| Compound | System | Functional | Remark | Result |
|---|---|---|---|---|
| gaseous ClF4 | name: chlorine tetrafluoride | G0W0@ωB97X-D3(BJ)//ωB97X-D3(BJ) | not checked against measurements | negative of the energy of occupied level 1 relative to vacuum, counted from the highest, degenerate levels grouped 12.8 eV; negative of the energy of occupied level 2 relative to vacuum, counted from the highest, degenerate levels grouped 14.0 eV; negative of the energy of occupied level 3 relative to vacuum, counted from the highest, degenerate levels grouped 15.0 eV; negative of the energy of occupied level 4 relative to vacuum, counted from the highest, degenerate levels grouped 15.3 eV; negative of the energy of occupied level 5 relative to vacuum, counted from the highest, degenerate levels grouped 15.7 eV; negative of the energy of occupied level 6 relative to vacuum, counted from the highest, degenerate levels grouped 16.1 eV |
| gaseous Co(CO)3 | name: tricarbonylcobalt | G0W0@ωB97X-D3(BJ)//ωB97X-D3(BJ) | not checked against measurements | negative of the energy of occupied level 1 relative to vacuum, counted from the highest, degenerate levels grouped 7.7 eV; negative of the energy of occupied level 2 relative to vacuum, counted from the highest, degenerate levels grouped 8.6 eV; negative of the energy of occupied level 3 relative to vacuum, counted from the highest, degenerate levels grouped 8.6 eV; negative of the energy of occupied level 4 relative to vacuum, counted from the highest, degenerate levels grouped 9.4 eV; negative of the energy of occupied level 5 relative to vacuum, counted from the highest, degenerate levels grouped 10.0 eV; negative of the energy of occupied level 6 relative to vacuum, counted from the highest, degenerate levels grouped 14.9 eV |
| gaseous WO2H | name: hydridodioxotungsten | G0W0@ωB97X-D3(BJ)//ωB97X-D3(BJ) | not checked against measurements | negative of the energy of occupied level 1 relative to vacuum, counted from the highest, degenerate levels grouped 9.4 eV; negative of the energy of occupied level 2 relative to vacuum, counted from the highest, degenerate levels grouped 11.7 eV; negative of the energy of occupied level 3 relative to vacuum, counted from the highest, degenerate levels grouped 12.3 eV; negative of the energy of occupied level 4 relative to vacuum, counted from the highest, degenerate levels grouped 12.5 eV; negative of the energy of occupied level 5 relative to vacuum, counted from the highest, degenerate levels grouped 13.1 eV; negative of the energy of occupied level 6 relative to vacuum, counted from the highest, degenerate levels grouped 13.6 eV |
| gaseous CrO2(NH2)2 | name: diamidodioxochromium | G0W0@ωB97X-D3(BJ)//ωB97X-D3(BJ) | not checked against measurements; a structure keeps a stray imaginary mode | negative of the energy of occupied level 1 relative to vacuum, counted from the highest, degenerate levels grouped 9.5 eV; negative of the energy of occupied level 2 relative to vacuum, counted from the highest, degenerate levels grouped 11.3 eV; negative of the energy of occupied level 3 relative to vacuum, counted from the highest, degenerate levels grouped 11.4 eV; negative of the energy of occupied level 4 relative to vacuum, counted from the highest, degenerate levels grouped 12.5 eV; negative of the energy of occupied level 5 relative to vacuum, counted from the highest, degenerate levels grouped 13.3 eV; negative of the energy of occupied level 6 relative to vacuum, counted from the highest, degenerate levels grouped 13.9 eV |
| gaseous Be(OH)2 | name: dihydroxoberyllium | G0W0@ωB97X-D3(BJ)//ωB97X-D3(BJ) | - | negative of the energy of occupied level 1 relative to vacuum, counted from the highest, degenerate levels grouped 12.2 eV |
| gaseous IrCp(CO)(PMe3) | name: carbonyl(cyclopentadienyl)(trimethylphosphine)iridium | G0W0@ωB97X-D3(BJ)//ωB97X-D3(BJ) | not checked against measurements | negative of the energy of occupied level 1 relative to vacuum, counted from the highest, degenerate levels grouped 6.5 eV; negative of the energy of occupied level 2 relative to vacuum, counted from the highest, degenerate levels grouped 7.3 eV; negative of the energy of occupied level 3 relative to vacuum, counted from the highest, degenerate levels grouped 8.1 eV; negative of the energy of occupied level 4 relative to vacuum, counted from the highest, degenerate levels grouped 8.8 eV; negative of the energy of occupied level 5 relative to vacuum, counted from the highest, degenerate levels grouped 9.2 eV; negative of the energy of occupied level 6 relative to vacuum, counted from the highest, degenerate levels grouped 10.0 eV |
| gaseous SiF3(hmds) | name: (bis(trimethylsilyl)amino)trifluorosilane | G0W0@ωB97X-D3(BJ)//ωB97X-D3(BJ) | - | negative of the energy of occupied level 1 relative to vacuum, counted from the highest, degenerate levels grouped 10.0 eV; negative of the energy of occupied level 2 relative to vacuum, counted from the highest, degenerate levels grouped 11.1 eV; negative of the energy of occupied level 3 relative to vacuum, counted from the highest, degenerate levels grouped 12.1 eV; negative of the energy of occupied level 4 relative to vacuum, counted from the highest, degenerate levels grouped 12.4 eV; negative of the energy of occupied level 5 relative to vacuum, counted from the highest, degenerate levels grouped 13.3 eV; negative of the energy of occupied level 6 relative to vacuum, counted from the highest, degenerate levels grouped 13.7 eV |
| gaseous CFI3 | name: fluorotriiodomethane | G0W0@ωB97X-D3(BJ)//ωB97X-D3(BJ) | - | negative of the energy of occupied level 1 relative to vacuum, counted from the highest, degenerate levels grouped 9.4 eV; negative of the energy of occupied level 2 relative to vacuum, counted from the highest, degenerate levels grouped 9.8 eV; negative of the energy of occupied level 3 relative to vacuum, counted from the highest, degenerate levels grouped 10.6 eV; negative of the energy of occupied level 4 relative to vacuum, counted from the highest, degenerate levels grouped 11.0 eV; negative of the energy of occupied level 5 relative to vacuum, counted from the highest, degenerate levels grouped 12.7 eV; negative of the energy of occupied level 6 relative to vacuum, counted from the highest, degenerate levels grouped 16.5 eV |